First-principles data

Compound; Symmetry; System; Theory; Remark; net spin moment [μB per atom]
MnIr4; I4/m; -; r²SCAN+SOC; not the ground state; 0.68
Fe₃Ir₈; -; (100)-oriented film, about 8 Å thick ({510} on the underlying cubic axes), with Rh for the outermost Ir; HSEsol; -; 1.11
PdCuBr6; C2/m; sheet, 1 layer; HSE12; -; 0.12
Ta₃Fe₃Co₅Sn; Cm; -; MS-PBEl; -; 0.64